(101) tetragonal GaCuZr4 surface [P4/mcc], 8.1 Å thick film; GGA-PBEsol; surface energy per unit area 1.8 J m-2
chalcopyrite CuBS2, point defect Ta_Cu, on 1 of 8 sublattice sites; PET-OMat-S (machine-learned potential); substitution energy 3.8 eV